Formula & Symmetry & System & Functional & Remark & top zone-centre optical mode [cm^-1] \\
\hline
trigonal MgSc2GeO6 & P-3m1, trigonal & - & PBEsol & without LO-TO splitting & 773 \\
HfNbTa2C4 & P2/m & - & PET-OMat-S (machine-learned potential) & without LO-TO splitting & 696 \\
L12 Fe3Ga & Pm-3m, cubic & -2% equibiaxial strain in (001) & HSE06 & without LO-TO splitting & 281 \\
cubic TiIr2Al & Fm-3m, cubic & using the TiCo2Al cell parameters & PBEsol & without LO-TO splitting & 421 \\
B2 PdAl & Pm-3m, cubic & - & PET-OMAD-S (machine-learned potential) & without LO-TO splitting & 236 \\
Al2SbAs & P4/mmm & +2.4% uniaxial strain along [110], other dimensions held & PET-OMat-S (machine-learned potential) & without LO-TO splitting & 256 \\
rhombohedral Ti2AlC & R-3m, rhombohedral & - & LDA & without LO-TO splitting & 679 \\
beta-Cu2HgI4 & I-42m & +1.5% uniaxial strain along [001] & LDA & without LO-TO splitting & 163 \\